| crystal | space group | case | theory | remark | result |
|---|---|---|---|---|---|
| bare β-Ga2O3(010) | - | etch step CF3I(g) → CF3 (on 1 O) + I (on 2 Ga), with the surface's Ga-O formed, and Ga-O and Ga-O parted (CF3I breaking its C-I bond), 1.37 nm² cell | r2SCAN+rVV10 | the surface is metastable, as it has a lower form; charges from the smooth valence density | sum of the Bader charges of the atoms from the gas phase at the TS 0.17 e; net charge of the gas-derived atoms from Bader analysis of the adsorbed product state 0.27 e |
| amorphous In-Ga-Zn oxide (In:Ga:Zn = 2:3:1) | - | In atom (bonded to 6 O; 3.92 Å from the defect) at an O vacancy holding one H (charge +1; as H on metal; the missing O was bonded to 3 In and 1 Ga; nearest metals In at 2.3 Å, In at 2.4 Å, Ga at 2.4 Å, In at 2.5 Å and Ga at 2.8 Å) | r²SCAN | such values missed their lab check, which had only other elements; a learned potential made the glass | QCC C_Q for In-115 -239 MHz; η (EFG) 0.73 |
| rutile germania | - | technetium on the germanium site, charge 0, spin 3/2, about D2h symmetry, nucleus: Ge with 6 O at 1.86 to 1.92 Å, 2.92 Å from the atom with the most spin, mean of 2 alike | DD-PBE0 on HSE06 geometries | the isotropic part lacks core polarization | ⁷³Ge isotropic HF parameter a -10.1 MHz; ⁷³Ge anisotropic hf coupling A_aniso (A∥ = A_iso + 2A_aniso) -0.26 MHz |
| hydroxylated (101) face of α-cristobalite SiO2 with 4.9 OH nm⁻² present as single silanols | - | band of the O-H stretch of weakly hydrogen-bonded OH bonded to Si (the higher in wavenumber of 2 such; 2 modes per cell) at the reacting site after the step O-Ru(C5H5)* + HCOOH → O-Ru(O2CH)* + CpH (earlier: RuCp2 binds at O-H and loses Cp as CpH), cell area 1.6 nm² | PBEsol | such values missed their lab check in r2SCAN+rVV10; the product may have lower forms | harmonic freq. (intensity-weighted avg.) 3605 1/cm |
| amorphous indium gallium zinc oxide with an atomic ratio of In:Ga:Zn = 1:3:2 | - | Zn atom (bonded to 4 O; 2.69 Å from the defect) at an O vacancy holding two H (charge +2; as one H on metal and a hydroxyl; the missing O was bonded to 2 Ga and 2 Zn; nearest metals Zn at 1.5 Å, Ga at 1.9 Å, Zn at 2.2 Å, Ga at 2.3 Å and Ga at 3.3 Å) | HSE06 on r2SCAN geometries | such values missed their lab check; a learned potential made the glass | ⁶⁷Zn quadrupole coupling constant (C_Q) 31.3 MHz |
| Si–Ge oxidation by H2O2(aq) in SiGe modeled as the Si(OH)F2-GeH3 cluster | - | stepwise oxidative pathway, 1 M etchant, 3 added explicit waters | LC-ωPBE-D3(BJ)/SMD//B3LYP-D4 | this method missed its lab check; in ωB97M-V/SMD it lies below a neighboring minimum, so is no barrier from that side | first transition-state free energy with respect to infinitely separated reactants (silicon–oxygen bond formation and hydrogen transfer, 25 °C) 46.3 kJ/mol |
| 4H-SiC | P63mc | Al on C's site, 4H polytype, hexagonal (h) C site, charge +4, 1 unpaired electron, Al relaxed off the site, like an interstitial beside a vacancy, no free-carrier scattering, 1e20 defects/cm³, averaged over directions | HSE06 (partly with r2SCAN force constants) + T-matrix and Boltzmann transport | the same calculation in r2SCAN missed its lab check on dopants that give free carriers; the defect's scattering is probably a little low; leaves out scattering by the defect's spin or reorientation; rough, as its electronic state depends on the k-points | κL reduction at room temperature 74 %; defect-induced thermal resistivity at room temperature 5.9 m K/kW |
| Ru(10-10) (clean surface) | - | ordered monolayer of the thiol C8H18S (R-SH → RS* + ½ H2, R = octyl), surface density 3.49 molecules per nm², 2 in each cell | optB88-vdW on rev-vdW-DF2 geometries | not checked against measurements | reaction energy per molecule relative to the uncoated surface and gas-phase molecules (negative = favorable) -3.20 eV |
| short-circuited Al(111)/wurtzite Al0.67Sc0.33N(0001)/Al(111) capacitor | - | 8 cation planes thick, ordered alloy with zigzag chains of the rarer cation, fcc Al strained to fit the film, abrupt single-domain model, polarized from bottom to top, with one N vacancy in the outermost layer at the bottom interface, one per 55 Å², neutral cell, planes counted from the interface that the polarization points away from | r2SCAN+rVV10 | not checked against measurements; an electrode reconstructed | LDOS at EF (cation plane 7) 0.0077 per eV per cation; LDOS at EF (cation plane 8) 0.056 per eV per cation |
| alpha-aluminum oxide | R-3c | niobium on the aluminum site, charge -1, spin 3/2, about C3 symmetry, nucleus: Nb with 6 O at 2.11 to 2.16 Å, part of the defect and with the most spin | r2SCAN on HSE06 geometries | transition-metal guests' couplings missed their lab check; much of the isotropic part may be the PAW potential's error; the PAW potential put a test molecule's isotropic part far off; the orbital term is left out, and may be large; in a test radical the isotropic part was over 25% off the all-electron value | isotropic part of the ⁹³Nb hyperfine tensor -271 MHz |
| the reaction NiCl2* → NiCl* + Cl* on Al/Ni-terminated NiAl(110) precovered with 22.4 Ni per nm² | - | 0.94 nm² cell | harmonic transition-state theory on r2SCAN+rVV10//rev-vdW-DF2 | the same calculation in rev-vdW-DF2 missed its lab check on clean surfaces' barriers; the surface itself rearranges; may include the slab's own magnetism; the layer rearranges into a higher form than its reference, and a lower one may exist; an adsorbed state may be short-lived; the saddle has no imaginary mode on a rigid slab; the program warned about an electronic state; the saddle is mainly another motion than the bond's breaking | log10(k1/s⁻¹), forward step, T = 200 °C 12.3; log10(k1/s⁻¹), forward step, T = 300 °C 12.3; log10(k1/s⁻¹), forward step, T = 400 °C 12.3 |
| polar orthorhombic hafnia | Pca21 | carbon-titanium pair (C_O–Ti_Hf), charge -1, spin 1/2, on the O site with 3 Hf at a mean 2.10 Å, about C1 symmetry, nucleus: C with 1 Ti at 1.89 Å and 2 Hf at 2.24 to 2.25 Å, part of the defect and with the most spin | HSE06 | this charge is never the stable one; the electron may be partly the host's own | principal ¹³C hyperfine coupling constant of smallest magnitude -14.5 MHz; middle principal component of the carbon-13 HFC tensor (ordered by magnitude) -16.8 MHz; ¹³C hyperfine tensor eigenvalue with the largest absolute value 142 MHz; core-polarization contribution to the ¹³C isotropic hyperfine coupling constant -63.6 MHz |
| bare (10-10)-oriented GaN surface | - | ordered monolayer of the phosphonic acid C6H7O3P (R-PO(OH)2 → RPO3H* + H*, R = phenyl, H* on a surface anion) | rev-vdW-DF2 | not checked against measurements; a small difference, which magnifies errors; at one density or more, protons moved, so the layer isn't quite the equation's product | reaction energy ΔEr per molecule inserted into the monolayer (from 2.43 to 3.04 molecules/nm², negative if downhill) -5.9 eV; reaction energy ΔEr per molecule inserted into the monolayer (from 3.04 to 4.06 molecules/nm², negative if downhill) -2.0 eV |
| niobium nitride (NbN) | P-6m2 | interstitial gallium (Ga_i) diffusion | RPBE on r2SCAN geometries | not checked against measurements | barrier to migration parallel to the (001) plane 1.99 eV; upper limit on the migration energy for diffusion in all three dimensions 2.92 eV; highest saddle-point energy along the Ga diffusion path relative to bulk Ga 11.43 eV |
| a-GaZnO (Ga:Zn = 5:1) | - | Ga atom (bonded to 4 O; to 5 O without the defect; 2.32 Å from the defect) at an O vacancy (charge +2; the missing O was bonded to 3 Ga; nearest metals Ga at 2.3 Å, Ga at 2.3 Å, Ga at 2.9 Å, Ga at 3.0 Å and Zn at 3.3 Å) | r²SCAN | such values missed their lab check; a learned potential made the glass; includes a lasting rearrangement of the glass | ⁷¹Ga NMR quadrupolar coupling parameter C_Q -23.3 MHz; η (EFG) 0.74 |
| wurtzite AlN | P63mc | Be on Al's site next to Mg on Al's site, charge 0, spin 1, about C1 symmetry, nucleus: N with 3 Al at 1.88 to 1.89 Å, with the most spin | HSE06 | - | ¹⁴N A-tensor eigenvalue of smallest magnitude -6.93 MHz; ¹⁴N HFC principal value Aii (second largest in magnitude) -6.97 MHz; ¹⁴N hyperfine A-tensor eigenvalue with the largest absolute value 46.3 MHz; core-polarization contribution to the ¹⁴N isotropic hyperfine coupling constant -17.5 MHz |